Formula  Symmetry  System  Method  Remark  Result
ZnPbSn2O6  R3  -  MACE-MPA-0 (machine-learned potential)  -  arithmetic mean of the Voigt and Reuss shear moduli 59.72 GPa; Young's modulus E in the Hill approximation 157.0 GPa; stiffness matrix element C11 239.9 GPa; stiffness matrix element C12 114.1 GPa; stiffness matrix element C13 90.45 GPa; stiffness matrix element C33 209.7 GPa
BiNiNb<sub>2</sub>  P2<sub>1</sub>/m  +1% (010) biaxial strain  GGA-PBEsol  -  density of states within about 0.2 eV of the Fermi energy 0.832 states/eV per atom; strain-induced change in total energy 1.119 meV per atom; average in-plane stress (tensile positive) 0.918 GPa
Bi<sub>2</sub>ZnBa<sub>2</sub>  Ibam  -  r²SCAN  -  E<sub>f</sub> -0.94 eV per atom
Hg<sub>2</sub>Cd<sub>2</sub>MgTe<sub>5</sub>  C2/m  at a pressure of 8 GPa  OFR2  -  density of states within about 0.2 eV of the Fermi energy 0.395 states/eV per atom
KHSO<sub>3</sub>  P-1  -  HSEsol  -  calculated band-gap energy 6.30 eV
WMo<sub>3</sub>Te<sub>8</sub>  Imm2  -  rev-vdW-DF2  doubtful  electron effective mass m* 0.48 m_e
Ag2C2N2SeS  Pm  -  PET-MAD-S 1.6 (machine-learned potential)  without LO-TO splitting  top zone-centre optical mode 2125 cm-1
InB6As7  R3  -  GGA-PBEsol  -  stiffness matrix element C13 46.01 GPa; stiffness matrix element C33 275.7 GPa; stiffness matrix element C44 86.95 GPa; Poisson's ratio (Hill) 0.184; Vickers hardness H<sub>V</sub> from an empirical formula 14.42 GPa; aggregate compressional wave velocity V<sub>P</sub> 6.708 km s⁻¹
TiRu<sub>4</sub>Nb<sub>3</sub>  I4/mmm  -  OFR2  -  cell volume per atom 15.2 Å³/atom
Pd<sub>4</sub>MoTi  C2/m  -  MACE-MPA-0 (machine-learned potential)  -  bulk modulus B 182 GPa
Ba2NiSi3  P-62m  -  r²SCAN  -  density of states within about 0.4 eV of the Fermi energy 0.343 states/eV per atom
trigonal Se  P3<sub>1</sub>21  uniaxial ε_[11-20] = +4.5%, ε<sub>⊥</sub> = 0  MS2  -  electron effective mass m* 0.27 m_e